First-principles data

## 15R-silicon carbide, Ag replacing Si (site 2 of 5), sublattice concentration 1/20
r²SCAN results
net spin magnetic moment per cell: 1 Bohr magnetons
highest spin moment of any atom: 0.196 Bohr magnetons

## LiNbO3-type ZnTiO3 (R3c), Si substituting for Zn, 1 in 8
r²SCAN results
remark: doubtful: two programs disagree under PBEsol
net spin magnetic moment per cell: 2 Bohr magnetons
highest spin moment of any atom: 0.291 Bohr magnetons

## yttrium ruthenium silver carbide (Y2RuAgC) (No. 123), N replacing C, sublattice concentration 1/6
HSEsol results
average DOS within approximately ±0.4 eV of the Fermi level: 0.341 states/eV per atom

## Ti6Ta2Mo intermetallic (No. 147)
r²SCAN results
mean atomic volume: 17 A^3/atom

## hafnium tantalum niobium carbide (HfTa2Nb2C5) (No. 166)
HSE12s results
average DOS within approximately ±0.4 eV of the Fermi level: 0.241 states/eV per atom

## scandium indium nitride (Sc2InN3) (No. 123), S replacing N (next to 1 In and 5 Sc), sublattice concentration 1/24
r²SCAN results
lattice parameter a: 3.238 Å
cell length c: 13.83 Å
average nearest-neighbor distance at the 6-coordinate dopant site: 2.450 Å
relative variation of the volume per atom: 2.165 %

## yttrium(III) selenide (No. 12), neutral Y vacancy (site 2 of 3), supercell of 30 atoms, under selenium-rich conditions
r2SCAN+D3(BJ)-ATM results
remark: doubtful: it includes the strain energy of another functional's geometry
ΔE_f: 3.5 eV

## silver vanadium telluride (Ag3VTe4) (No. 31), I replacing Te (site 3 of 3), sublattice concentration 1/16
r²SCAN results
lattice parameter a: 8.753 Å
unit-cell parameter b: 7.649 Å
cell length c: 7.428 Å
average nearest-neighbor distance at the 4-coordinate dopant site: 2.930 Å
relative variation of the volume per atom: 1.051 %

## Ba2CuZn (P63/mmc), (10-11) surface, 11.2 Å film
BEEF-vdW results
WF: 2.5 eV

## ordered Cd0.6Hg0.4Se0.2Te0.8 (No. 8)
HSE06 results
calculated E_gap: 0.5 eV

## yttrium aluminum nitride (YAlN2) (No. 33), (010) surface, 10.5-Å-thick slab
optB88-vdW results
EA: 2.1 eV

## francium telluride (Fr2Te3) (No. 36)
PET-MAD-S 1.6 (machine-learned potential) results
Voigt–Reuss–Hill shear modulus: 5.65 GPa
VRH Young's modulus: 14.38 GPa
ν_VRH: 0.273
polycrystalline longitudinal elastic wave velocity v_l: 1.775 km/s
polycrystalline transverse sound velocity: 0.992 km/s
θ_D from elastic constants: 90.51 K

## ZrAgZnSn intermetallic (No. 47), Ge replacing Sn, sublattice concentration 1/8
PBEsol results
substitution energy: -0.1 eV

## MnPd2Au (P4/mmm), neutral H interstitial, 32-atom cell
r²SCAN results
average DOS within approximately ±0.4 eV of the Fermi level: 0.341 states/eV per atom
spin polarization near E_F: -0.32 %
net spin magnetic moment per cell: 36.26 Bohr magnetons
highest spin moment of any atom: 4.315 Bohr magnetons

## CsTaP2O8 (No. 12), neutral native P interstitial, supercell size: 48 atoms
HSE06 results
calculated E_LUMO − E_HOMO: 2.032 eV
net spin magnetic moment per cell: 1 Bohr magnetons
highest spin moment of any atom: 0.212 Bohr magnetons

## tantalum tungsten carbide (Ta2W3C5) (No. 8), Mo replacing W (site 2 of 2), sublattice concentration 1/9
MN15-L results
average DOS within approximately ±0.4 eV of the Fermi level: 0.472 states/eV per atom